Calculated properties

* Al₃InSe₄ (Pm3̄m, No. 221): r²SCAN volume 21.6 Å³ per atom
* Ti₃S₂Se₄ (P3m1, No. 156), -0.5% biaxial strain in the (0001) plane: rVV10 (remark: without LO-TO splitting) highest zone-center phonon 344 cm⁻¹
* GeSi₃ (Cc, No. 9), +3% uniaxial strain along [100], other dimensions held: r²SCAN mean distance to the nearest neighbour 2.351 Å, shortest distance from Si to its first shell of neighbours 2.320 Å, longest distance from Si to its first shell of neighbours 2.474 Å
* Ga2Al2P3Sb (R3m): r²SCAN density 3.773 g/cm³, mean distance to the nearest neighbour 2.398 Å, lattice constant a 3.983 Å, lattice constant c 39.22 Å, mean distance from the Sb site to its 4 nearest neighbours 2.571 Å